Calculated properties

1. polar orthorhombic (Pca21) HfO2 with Ca on 3.12% of the cation sites and W on 3.12% of the cation sites, stress-free, one quasi-random Hf30CaWO64 cell, uniform polarization reversal with oxygen crossing the cation planes, through Pbcm: r²SCAN+rVV10 (remark: this method missed its lab check; real films switch at far lower fields) forward-switching intrinsic Ec, from the steepest gradient of the energy–polarization path 18.7 MV/cm, intrinsic coercive field from the maximum slope of the switching path, backward 19.6 MV/cm
2. wurtzite ZnO with 25% Li and 25% Ga on the cation sublattice, stress-free, one quasi-random Zn24Li12Ga12O48 cell, uniform polarization reversal through the layered hexagonal structure: DFT (LDA) (remark: the same calculation in r2SCAN+rVV10 missed its lab check; real films switch at far lower fields) forward-switching intrinsic Ec, from the steepest gradient of the energy–polarization path 13.8 MV/cm, intrinsic coercive field from the maximum slope of the switching path, backward 13.0 MV/cm
3. vacancy-compensated La-doped Pca2₁ HfO2, La on 6.25% of cation sites and vacancies on 1.56% of O sites, (001) film at +2% biaxial strain, one quasi-random Hf30La2O63 cell, uniform polarization reversal with oxygen crossing the cation planes, through Pbcm: DFT (LDA) (remark: the same calculation in r2SCAN+rVV10 missed its lab check; real films switch at far lower fields) forward-switching intrinsic Ec, from the steepest gradient of the energy–polarization path 16.9 MV/cm, intrinsic coercive field from the maximum slope of the switching path, backward 16.7 MV/cm
4. polar orthorhombic HfO2 (No. 29) with Y on 12.5% of cation sites, filling adjacent cation planes perpendicular to the b axis one after another, and compensating vacancies on 3.12% of O sites, stress-free, Hf28Y4O62 cell, uniform polarization reversal with the polar and spacer layers swapping roles: r²SCAN+rVV10 (remark: this method missed its lab check; real films switch at far lower fields) forward-switching intrinsic Ec, from the steepest gradient of the energy–polarization path 12.0 MV/cm, intrinsic coercive field from the maximum slope of the switching path, backward 9.4 MV/cm
5. O-deficient orthorhombic Pca2_1 ZrO2 with uncompensated vacancies on 3.12% of the O sites, (001) film at 0% biaxial strain, Zr32O62 cell, uniform polarization reversal with oxygen crossing the cation planes, through Pbcm: r²SCAN+rVV10 (remark: this method missed its lab check; real films switch at far lower fields) forward-switching intrinsic Ec, from the steepest gradient of the energy–polarization path 12.4 MV/cm, intrinsic coercive field from the maximum slope of the switching path, backward 12.2 MV/cm
6. polar orthorhombic Pca21 phase of Hf0.5Zr0.5O2 with sulfur on 1.56% of the anion sites, stress-free, one quasi-random Hf16Zr16O63S cell, uniform polarization reversal with the polar and spacer layers swapping roles: DFT-r2SCAN (remark: the same calculation in r2SCAN+rVV10 missed its lab check; another path to the same state is lower; real films switch at far lower fields) forward-switching intrinsic Ec, from the steepest gradient of the energy–polarization path 11.1 MV/cm, intrinsic coercive field from the maximum slope of the switching path, backward 11.5 MV/cm
7. polar orthorhombic HfO2 (space group Pca2_1) with 6.25% of the cations replaced by Al and 3.12% by Mo, stress-free, one quasi-random Hf29Al2MoO64 cell, uniform polarization reversal with the polar and spacer layers swapping roles: DFT (LDA) (remark: the same calculation in r2SCAN+rVV10 missed its lab check; real films switch at far lower fields) forward-switching intrinsic Ec, from the steepest gradient of the energy–polarization path 15.1 MV/cm, intrinsic coercive field from the maximum slope of the switching path, backward 13.6 MV/cm
8. wurtzite GaN with 16.7% Ca and 16.7% Si on the cation sublattice, (0001) film at +2% biaxial strain, one quasi-random Ga32Ca8Si8N48 cell, uniform polarization reversal through the layered hexagonal structure: DFT-PBEsol (remark: the same calculation in r2SCAN+rVV10 missed its lab check; real films switch at far lower fields) forward-switching intrinsic Ec, from the steepest gradient of the energy–polarization path 33.6 MV/cm, intrinsic coercive field from the maximum slope of the switching path, backward 34.9 MV/cm